formula; space group; system; theory; result
sixfold-coordinated site on ScF₃(100); -; top Sc atom (originally bonded to 6 F) carrying 2 OCH3 (the surface has 2 F fewer), 1.62 nm² supercell; r2SCAN+rVV10; "Bader charge of the Sc atom 2.22 e; total Bader charge of the ligands -1.31 e; outward displacement of the Sc atom -0.32 Å; length of the Sc atom's shortest bond to the surface 2.02 Å; number of the Sc atom's remaining bonds to the surface 4"
zinc tin oxide (Zn₂SnO₄); P4₁22, tetragonal; scandium dopant on a tin site (ScSn); DFT-r2SCAN; "Bader charge of the Sc atom (defect charge +1) 2.07 e; Bader charge of the Sc atom (defect charge -1) 2.10 e"